DFT results

LAK + defect scattering theory gives off-center N_Pd in Pd2Al3 [P-3m1, trigonal] (remark: not checked against measurements) a direction-averaged residual resistivity per atomic percent in the dilute limit of 26.9 μΩ cm per at.%.

RPBE + defect scattering theory gives Cl on Si's site in TiSi2 [Cmcm] (the 4c Si site whose nearest neighbor is Si at 2.38 Å) (remark: not checked against measurements) a direction-averaged residual resistivity per atomic percent in the dilute limit of 17.0 μΩ cm per at.%.

PBEsol + defect scattering theory predicts that P on the Al site in copper dialuminide [I4/mcm, tetragonal] (remark: not checked against measurements; another form has nearly the same energy) has a direction-averaged residual resistivity per atomic percent in the dilute limit of 4.67 μΩ cm per at.%.

LAK + defect scattering theory predicts that interstitial N in nickel monosilicide [Pnma, orthorhombic] (remark: not checked against measurements) has a direction-averaged residual resistivity per atomic percent in the dilute limit of 22.1 μΩ cm per at.%.